TlCuMn2Te4 in No. 46 was studied in r2SCAN+rVV10, where its max. atomic moment equals 4.34 Bohr magnetons, its volume magnetization μ_0M equals 0.45 T, its absolute DOS spin polarization at E_F equals 83 % and its energy advantage of parallel spin alignment over the best alternative arrangement equals 44 meV per magnetic atom.